First-principles data

According to HSE06 on r²SCAN geometries, cleavage through a sheet of In on Al sites in the (10-10) plane of AlN (space group P63mc) (wurtzite structure, 1.62 In per nm² or 1 per 4 primitive cells of the plane, neutral cell, cut between atomic planes 1.79 Å apart, with Al and N outermost on both sides) (remark: not checked against measurements; may depend on the slab's thickness) has a segregation energy per In atom from the bulk to the relaxed fracture surface (negative for an embrittler) of -0.60 eV, a relative change in relaxed work of separation with respect to the pure crystal of -3.3 % and a relaxed work of separation W_sep (both surfaces combined) of 4.52 J m⁻².
At the r²SCAN+rVV10 on r²SCAN geometries level, cleavage fracture on a (111) plane decorated with In_Si substitutional defects in Si (space group Fd-3m) (In areal density 1.95 nm⁻², i.e. 1 per 4 in-plane primitive cells, uncharged cell, interlayer spacing 2.36 Å at the cut) (remark: not checked against measurements; may depend on the slab's thickness; less certain, as the guest may lift the face's reconstruction) shows a segregation energy per In atom from the bulk to the relaxed fracture surface (negative for an embrittler) of -1.57 eV, a relative change in relaxed work of separation with respect to the pure crystal of -14.9 % and a relaxed work of separation W_sep (both surfaces combined) of 2.81 J m⁻².
At the r2SCAN level, cleavage fracture on a (111) plane decorated with In_Au substitutional defects in Au (space group Fm-3m) (In areal density 3.39 nm⁻², i.e. 1 per 4 in-plane primitive cells, uncharged cell, interlayer spacing 2.38 Å at the cut) (remark: this method missed its lab check) shows a segregation energy per In atom from the bulk to the relaxed fracture surface (negative for an embrittler) of -0.59 eV and a relative change in relaxed work of separation with respect to the pure crystal of -17.9 %.